At the DFT-LDA level, a sheet of Sc2O2ClBr (space group Pmm2) (3 layers) (remark: doubtful) shows a VBM depth below vacuum of 7.60 eV.

At the r²SCAN level, a (101̄0)-oriented surface of RhYZn (space group P6̄2m) (thickness t = 18.3 Å) shows an electronic DOS in a window of about ±0.2 eV centered on the Fermi energy of 0.467 states/eV per atom.

According to r²SCAN, a (101̄0)-oriented surface of BiCu₃Sn₂ (space group P6₃/mmc) (thickness t = 10.9 Å) has a work function Φ of 4.40 eV.

At the r²SCAN level, Ag₈Sc (space group I4/mmm) shows a lattice parameter a of 8.754 Å and a c of 4.159 Å.

According to rev-vdW-DF2, S₄TiZr (space group C2/c) has a median photon energy of the optical transitions of 2.112 eV.

At the r²SCAN level, lead substituting for antimony (Pb(Sb)) (site 4 of 6) in a sheet of SSb₂SeTe (site fraction 1/18) (remark: doubtful: the cells may differ in a second way, such as a distortion that only some of them made, so their differences needn't come from the stated change) shows a work function Φ of 5.76 eV.

According to r2SCAN+D3(BJ), neutral antisite copper on the hafnium sublattice (Cu(Hf)) in Cu₂HfSe₃ (space group P2₁/m) (calculated in a cell of 24 atoms) (remark: doubtful: the moment doesn't fit the electron count, so bands are partly filled on this k-mesh) has a total magnetization of the cell of 0.555 Bohr magnetons and a largest atomic spin magnetic moment of 0.046 Bohr magnetons.

According to HSE, a (010)-oriented surface of Al₅BaZn₂ (space group Immm) (thickness t = 11.0 Å) has a work function Φ of 4.02 eV.

At the PET-OMat-S (machine-learned potential) level, HfZrPt12Ag2 (space group I4/mmm) shows a cell volume per atom of 16.2 Å³/atom.

According to optB86b-vdW, aluminum substituting for silicon (Al(Si)) in GeHfN₄Si (space group I2₁2₁2₁) (site fraction 1/4) (remark: doubtful: it includes the strain energy of another functional's geometry) has a substitution energy E_sub of 1.42 eV.

According to r2SCAN+rVV10, a (101̄0)-oriented surface of AsFeMn (space group P6̄2m) (thickness t = 5.4 Å) has an electronic DOS in a window of about ±0.2 eV centered on the Fermi energy of 0.577 states/eV per atom, a spin polarisation of the electronic states near the Fermi level of -21.04 % and a largest atomic spin magnetic moment of 3.712 Bohr magnetons.

According to GGA-PBEsol, a (112̄0)-oriented surface of AlB2-type BaGa₂ (space group P6/mmm) (thickness t = 13.1 Å) has a calculated band-gap energy of 0.00 eV.

According to WC, a (101̄0)-oriented surface of CaSn₂Te₃ (space group P3̄m1) (thickness t = 15.4 Å) (remark: doubtful: it includes the strain energy of another functional's geometry) has a surface energy of 0.48 J/m².

According to SCAN+rVV10, the (010) surface of Bi3InTe6 (space group Cmc21) (7.6 Å film) (remark: doubtful: it includes the strain energy of another functional's geometry) has a surface energy of 0.25 J/m².

According to vdW-DF2, Ti3Fe2Ru4Si3 (space group Imm2) has a formation enthalpy of -0.60 eV per atom.

At the MACE-MPA-0 (machine-learned potential) level, a (112̄0)-oriented surface of PbSSeSn (space group R3m) (thickness t = 8.4 Å) (remark: doubtful: the cells may differ in a second way, such as a distortion that only some of them made, so their differences needn't come from the stated change) shows a surface energy of 0.15 J/m².

At the GGA-PBEsol level, In₂N₄ScY (space group I4̄m2) (remark: doubtful) shows a direction-averaged hole mass m_h (harmonic mean) of 0.798 mₑ.

At the EAM (force field) level, a (010)-oriented surface of AlCo₂CuPt₄ (space group Cm) (thickness t = 6.8 Å) shows a surface energy of 2.42 J/m².

According to r²SCAN, carbon substituting for nitrogen (C(N)) in NScZr (space group P3m1) (site fraction 1/9) has an electronic DOS in a window of about ±0.4 eV centered on the Fermi energy of 0.694 states/eV per atom.

According to PET-OMat-S (machine-learned potential), a neutral Mg-on-Na antisite in NaMg2AlS4 (space group I-42m) (64-atom cell, from the pure elements) has a defect formation enthalpy ΔH_f of 0.11 eV.

At the PET-OMat-S (machine-learned potential) level, a (101)-oriented surface of Li₆S₂Se (space group I4/mmm) (thickness t = 4.0 Å) shows a surface energy of 0.41 J/m².

At the MS-B86bl level, neutral antisite gallium on the silver sublattice (Ga(Ag)) in AgBaGaMg₂ (space group I4mm) (calculated in a cell of 25 atoms) shows an electronic DOS in a window of about ±0.4 eV centered on the Fermi energy of 0.623 states/eV per atom.

According to r2SCAN+D3(BJ), lanthanum substituting for strontium (La(Sr)) (20-fold site) in Cu₃Sr (space group C2/m) (site fraction 1/9) has an electronic DOS in a window of about ±0.4 eV centered on the Fermi energy of 0.455 states/eV per atom.

According to MS1, Au₆GeSr (space group R3̄m) has an electronic DOS in a window of about ±0.2 eV centered on the Fermi energy of 0.330 states/eV per atom.

At the SG4 level, MoPdSe₄ (space group P2₁/c) shows a cell volume per atom of 18.8 Å³/atom.

At the AM05 level, a (110)-oriented surface of AuPtTi (space group P4/nmm) (thickness t = 9.5 Å) shows a work function Φ of 4.53 eV.

At the r²SCAN level, AgCo₃Ir₂ (space group P3m1) shows an electronic DOS in a window of about ±0.2 eV centered on the Fermi energy of 0.648 states/eV per atom, a spin polarisation of the electronic states near the Fermi level of -38.68 % and a largest atomic spin magnetic moment of 2.085 Bohr magnetons.

At the HSE level, sulfur substituting for selenium (S(Se)) in CdMg₂Se₄Zn (space group I4̄2m) (site fraction 1/16) shows a calculated widest gap in the density of states around E_F of 2.701 eV and a calculated energy separation between the highest filled and lowest empty states of 2.701 eV.

At the r²SCAN level, the (010) surface of V3Mo (space group Immm) (12.8 Å film) shows an electronic DOS in a window of about ±0.2 eV centered on the Fermi energy of 1.364 states/eV per atom.

According to PET-OMAD-S (machine-learned potential), Ir₂MgTa (space group P4/mmm) (remark: without LO-TO splitting) has a highest optical phonon frequency at Γ of 311 cm-1.

According to WC, CdSe₂Sn (space group P4/mmm) has an electronic DOS in a window of about ±0.2 eV centered on the Fermi energy of 0.203 states/eV per atom and a ⟨v_F⟩ of 7.303 10⁵ m/s.

At the r2SCAN+D3(BJ) level, SSb₄SeTe₄ (space group Cm) shows a cell volume per atom of 30.1 Å³/atom.